Computed values

amorphous HfO2 with 6.7 F per nm², reaction MoO2Cl2 → MoO2Cl* + Cl* (with one of the surface's O pulled off it and onto the Mo in the product's settled form), 1.19 nm² cell; optB88-vdW//r2SCAN+rVV10 (remark: r2SCAN+rVV10 missed its lab check on barriers; one patch of a glass that a learned potential made; the slab has a lower form); transition-state energy (relative to the separated reactants) -0.77 eV